Computed values

At the DFT-PBE level, GdInN2 [R-3m] (+1% biaxial strain in the (0001) plane) shows a largest local spin magnetic moment μ$_{spin}$ of 6.753 μ_B, an E(ε) − E(0) of 2.673 meV atom⁻¹ and an average of the two in-plane principal stresses (tension taken as positive) of 3.160 GPa.
According to DFT-r2SCAN, Rb4ZnHgCl8 [Pm] (on the lattice of Cs4ZnHgCl8) has a ⟨d$_{NN}$⟩ of 2.675 Å and a Rb-site bond distance averaged over the first neighbor shell of 3.644 Å.
At the DFT-PBE level, CsLiSO4 [P63] shows an E$_{form}$ of -1.9 eV atom⁻¹.
According to DFT-PBE, Al$_{4}$Cu$_{2}$CoIr [Cmm2] (remark: without LO-TO splitting) has a highest Γ-point phonon frequency of 499 cm^-1.
According to DFT-PBEsol, In$_{2}$Ni$_{3}$Cu$_{3}$Sb$_{2}$ [Pmm2] (-3.6% biaxial strain parallel to (001), zero out-of-plane strain) has an E(ε) − E(0) of 38.17 meV atom⁻¹ and an average of the two in-plane principal stresses (tension taken as positive) of -11.46 GPa.
According to PBE+U, WNi$_{6}$Ba$_{4}$O$_{16}$ [I-4m2] has a lattice parameter a of 9.885 Å and a lattice constant c of 10.06 Å.
At the PBE+D3(BJ) level, WVS4 [P-6m2] shows a cell volume per atom of 17 Å3/atom.
At the DFT-PBE level, FeV$_{4}$Si [P4/mcc] shows a largest local spin magnetic moment μ$_{spin}$ of 0.000 μ_B.
According to PET-MAD-S 1.6 (machine-learned potential), beta-Si3N4 [P63/m] (-1.5% biaxial strain in the (0001) plane) has an E(ε) − E(0) of 8.014 meV atom⁻¹ and an average of the two in-plane principal stresses (tension taken as positive) of -8.380 GPa.
According to DFT-PBE, GaAl$_{7}$CaBa [P2] ((010) plane strained biaxially by -1%) has an E(ε) − E(0) of 1.441 meV atom⁻¹ and an average of the two in-plane principal stresses (tension taken as positive) of -1.046 GPa.
According to DFT-PBEsol, VTiCN [P4/mmm] (uniaxial [001] strain of +1%) has a lattice parameter a of 2.962 Å, a lattice constant c of 4.177 Å, a mass density of 5.655 g/cm³, a ⟨d$_{NN}$⟩ of 2.088 Å, a shortest center-to-vertex distance in the N coordination polyhedron of 2.088 Å and a longest N–X distance (X = first-shell neighbor) of 2.095 Å.
At the DFT-PBE level, In$_{2}$CdGeO$_{6}$ [P-6m2] shows a cell volume per atom of 14 Å3/atom.